Computed values

Within r2SCAN, orthorhombic Ni8In3AuZn4 [#71] is found to have an atomic volume of 13.3 Å^3/atom.